DFT results

Q: What does DFT (PBEsol) give for HfVNi2Ge4 (P4mm)?
A: The mean density of states in a window of roughly ±0.2 eV centred on E_F is 0.750 states/eV per atom, the spin polarisation near the Fermi level is -7.99 % and the highest spin moment of any atom is 0.306 Bohr magnetons.

Task: estimate the DFT (LDA) result for TiAu4 intermetallic (No. 87) ([100] axis strained uniaxially by +1.5%).
Answer: mean density of states in a window of roughly ±0.2 eV centred on E_F 0.659 states/eV per atom

Q: What does hybrid DFT (HSE06) give for Ta2Pt2In intermetallic (No. 139)?
A: The mean density of states in a window of roughly ±0.2 eV centred on E_F is 0.271 states/eV per atom.

Task: estimate the r²SCAN+SOC result for zirconium niobium gallium nitride (Zr3NbGa2N2) (No. 156).
Answer: mean density of states in a window of roughly ±0.2 eV centred on E_F 0.457 states/eV per atom

Task: estimate the OFR2 result for LaAuSn intermetallic (No. 186) (+2% biaxial strain parallel to (0001), zero out-of-plane strain) (remark: doubtful: the average over energy may be far from the value at the Fermi level itself, and can even change the other way).
Answer: mean density of states in a window of roughly ±0.2 eV centred on E_F 0.218 states/eV per atom

Q: What does DFT (r2SCAN) give for bismuth copper oxide (BiCuO4) (No. 65)?
A: The mean density of states in a window of roughly ±0.2 eV centred on E_F is 0.380 states/eV per atom.

Task: estimate the hybrid DFT (HSE06) result for CGe3Si2 (No. 156) ((11-20) biaxial strain, ε = +0.8%).
Answer: mean density of states in a window of roughly ±0.2 eV centred on E_F 0.043 states/eV per atom

Q: What does DFT (LDA) give for Cu2Ge (Fm-3m)?
A: The mean density of states in a window of roughly ±0.2 eV centred on E_F is 0.364 states/eV per atom and the avg. Fermi velocity v_F is 10.76 10⁵ m/s.

Task: estimate the hybrid DFT (HSE06) result for Ba2FN2 (No. 15) (+2% biaxial strain parallel to (001), zero out-of-plane strain) (remark: doubtful: a missing or small moment may come from starting with too little spin, or none).
Answer: mean density of states in a window of roughly ±0.2 eV centred on E_F 0.151 states/eV per atom

Task: estimate the r²SCAN+D3(BJ)-ATM+SOC result for Ag2AsCuTe4 (No. 82) ((110) biaxial strain, ε = -1%).
Answer: mean density of states in a window of roughly ±0.2 eV centred on E_F 0.198 states/eV per atom

Q: What does MS-B86bl give for rhodium antimonide (Rh3Sb) (No. 194)?
A: The mean density of states in a window of roughly ±0.2 eV centred on E_F is 0.701 states/eV per atom.

Q: What does LDA+SOC give for barium lanthanum selenide (BaLa2Se3) (No. 164)?
A: The mean density of states in a window of roughly ±0.2 eV centred on E_F is 0.491 states/eV per atom.

Task: estimate the DFT (r2SCAN) result for CNTa2 (No. 156) (-3% biaxial strain parallel to (0001), zero out-of-plane strain).
Answer: mean density of states in a window of roughly ±0.2 eV centred on E_F 0.513 states/eV per atom, avg. Fermi velocity v_F 3.968 10⁵ m/s, ΔE vs. the undeformed cell 39.01 meV atom⁻¹ and average in-plane stress (tensile positive) -16.25 GPa

Q: What does hybrid DFT (HSE06) give for vanadium iridium carbide (V2IrC) (No. 166)?
A: The mean density of states in a window of roughly ±0.2 eV centred on E_F is 0.545 states/eV per atom and the avg. Fermi velocity v_F is 4.134 10⁵ m/s.

Q: What does r²SCAN+D3(BJ)-ATM give for Ti3Pd5 intermetallic (No. 123) ((110) biaxial strain, ε = +1.6%)?
A: The mean density of states in a window of roughly ±0.2 eV centred on E_F is 0.655 states/eV per atom.

Q: What does DFT (LDA) give for FeB-type SiTi (No. 62) ((001) biaxial strain, ε = +1%)?
A: The mean density of states in a window of roughly ±0.2 eV centred on E_F is 0.318 states/eV per atom.

Task: estimate the DFT (r2SCAN) result for TiRh2Al intermetallic (No. 139).
Answer: mean density of states in a window of roughly ±0.2 eV centred on E_F 0.328 states/eV per atom, avg. Fermi velocity v_F 5.407 10⁵ m/s, Drude ħω_p (rms average over x, y and z) 4.390 eV, intraband plasma frequency ω_p (E ∥ c) 7.243 eV, ρ_0λ averaged over transport directions 14.81 10⁻¹⁶ Ω m² and ρλ perpendicular to the c-axis 85.24 10⁻¹⁶ Ω m²

Task: estimate the hybrid DFT (HSE06) result for nickel tantalum antimonide (Ni6TaSb) (No. 65) (fixed Ni6BiSb cell) (remark: doubtful: it relaxed to a cell whose proportions differ from the given one's by over 8%).
Answer: mean density of states in a window of roughly ±0.2 eV centred on E_F 0.344 states/eV per atom

Task: estimate the DFT (PBEsol) result for LuCoIn5 intermetallic (No. 123).
Answer: mean density of states in a window of roughly ±0.2 eV centred on E_F 0.362 states/eV per atom, VRH shear modulus G 38.29 GPa, Young's modulus (Voigt–Reuss–Hill average) 99.03 GPa, elastic constant C11 135.0 GPa, elastic constant C12 47.16 GPa and elastic constant C13 54.91 GPa

Task: estimate the MS-B86bl result for SrMg2Zn2 intermetallic (No. 139).
Answer: mean density of states in a window of roughly ±0.2 eV centred on E_F 0.599 states/eV per atom

Task: estimate the OFR2 result for anti-CdI2-type CTa2 (applied [11-20]–[1-100] shear of +1.2%).
Answer: mean density of states in a window of roughly ±0.2 eV centred on E_F 0.244 states/eV per atom, ΔE vs. the undeformed cell 1.004 meV atom⁻¹ and shear stress 1.909 GPa

Q: What does AM05 give for ZrNi5 intermetallic (No. 65) ([010] axis strained uniaxially by +1.6%)?
A: The mean density of states in a window of roughly ±0.2 eV centred on E_F is 0.999 states/eV per atom, the ΔE vs. the undeformed cell is 1.346 meV atom⁻¹ and the σ_uniaxial (tensile > 0) is 2.107 GPa.

Q: What does DFT (PBEsol) give for Zr3N2 (R-3m) (+1.2% uniaxial strain along [1-100])?
A: The mean density of states in a window of roughly ±0.2 eV centred on E_F is 0.544 states/eV per atom, the ΔE vs. the undeformed cell is 1.482 meV atom⁻¹ and the σ_uniaxial (tensile > 0) is 3.215 GPa.

Task: estimate the hybrid DFT (HSE06) result for YCoAl2 intermetallic (No. 63).
Answer: mean density of states in a window of roughly ±0.2 eV centred on E_F 0.531 states/eV per atom